First-principles data

MACE-MPA-0 (machine-learned potential) gives Zn<sub>2</sub>CdMgO<sub>4</sub> (space group Cm) (+1% biaxial strain in the (001) plane) an E<sub>strained</sub> − E<sub>unstrained</sub> of 1.078 meV per atom and a ⟨σ<sub>∥</sub>⟩ (tension positive) of 1.280 GPa.
rVV10 predicts that GaAl (space group P4/mmm) (at 8 GPa) (remark: doubtful) has a N(E) within ~0.2 eV of E<sub>F</sub> of 0.358 states/eV per atom.
GGA-PBE gives CdAs2O6 (space group P-31m) (on the lattice of MnAs2O6) a theoretical band gap of 2.25 eV.
GGA-PBE gives ZrVSe4 (space group P4/mmm) a maximum spin magnetic moment on a single atom of 2.423 μ_B.